At the r2SCAN level, Be1 Ca1 O4 Zn2 in I-42m (remark: doubtful: it relaxed to a cell whose proportions differ from the given one's by over 8%) shows an electron effective mass of 0.32 m_e.
According to PBEsol, H6 Hf1 K2 in P-62m has an electron effective mass of 1.28 m_e.
According to LDA, Al1 Ga2 N1 P2 in Imm2 has an electron effective mass of 0.12 m_e.
At the r2SCAN level, ordered SrGaAlTe2.5S1.5 in P1 shows an electron effective mass of 0.36 m_e.
According to SOGGA, ordered Hg0.2Cd0.6Zn0.2Te in R3m (remark: doubtful: the gap is so narrow that the bands may be inverted) has an electron effective mass of 0.03 m_e.
At the r2SCAN+D3(BJ) level, TiP2S6 in R3 shows an electron effective mass of 1.60 m_e.
According to r2SCAN+D3(BJ), ordered AuAlSe0.5S1.5 in Pm has an electron effective mass of 0.40 m_e.
At the PBEsol level, Br1 Cl2 F1 Pd1 Rb2 in Amm2 shows an electron effective mass of 1.12 m_e.
At the PBEsol level, Cu2 La1 Lu1 O2 Te2 in P4mm (remark: doubtful) shows an electron effective mass of 1.79 m_e.
According to PBEsol, Bi1 Mg2 Sb1 Sr1 in P3m1 has an electron effective mass of 0.28 m_e.
At the mTASK level, C4 Ge1 Hf2 Ti1 in P3m1 shows an electron effective mass of 0.55 m_e.
According to rev-vdW-DF2, As1 Cl1 Se1 in P63mc has an electron effective mass of 0.29 m_e.
At the PBEsol level, In2 O6 Sr3 in I4/mmm shows an electron effective mass of 0.29 m_e.
At the r2SCAN level, PoAl2S4 in I4/m (remark: doubtful) shows an electron effective mass of 0.98 m_e.
According to revTPSS, Br4 Cl2 Pb1 Rb1 Sb1 in C2 has an electron effective mass of 0.75 m_e.
At the AM05 level, LiAlS2 in P-3m1 shows an electron effective mass of 0.43 m_e.